Simulation summary

PBE+D3(BJ) gives AlGaNAs (R3m) (uniaxial strain ε = +1% along [0001]) a D(E) averaged from about 0.2 eV below to about 0.2 eV above EF of 0.164 states/eV per atom and a mean Fermi velocity ⟨vF⟩ of 4.956 10⁵ m/s.
DFT-PBE predicts that Nb2CSi (R-3m) has a D(E) averaged from about 0.2 eV below to about 0.2 eV above EF of 0.681 states/eV per atom and a mean Fermi velocity ⟨vF⟩ of 4.689 10⁵ m/s.
DFT-PBE predicts that a sheet of TiSeTe (on the lattice of HfSeTe) has a D(E) averaged from about 0.2 eV below to about 0.2 eV above EF of 0.247 states/eV per atom.
DFT-r2SCAN predicts that TmFe2In (Fm-3m) has a D(E) averaged from about 0.2 eV below to about 0.2 eV above EF of 2.409 states/eV per atom, a mean Fermi velocity ⟨vF⟩ of 1.296 10⁵ m/s, a spin polarisation near the Fermi level of -79.52 % and a maximum spin magnetic moment on a single atom of 2.985 μB.